r2SCAN run on Cu3NiS4 (space group I-42m) finished: modulus of rigidity = 19.9 GPa, modulus of elasticity = 55.6 GPa, Poisson ratio = 0.40, density = 4.59 g/cm3, K = 88.5 GPa, A_U = 0.88
r2SCAN+U run on CaYV2O6 (space group Pc) finished: modulus of rigidity = 98.9 GPa, modulus of elasticity = 253 GPa, Poisson ratio = 0.28, density = 4.93 g/cm3, K = 190 GPa, A_U = 0.12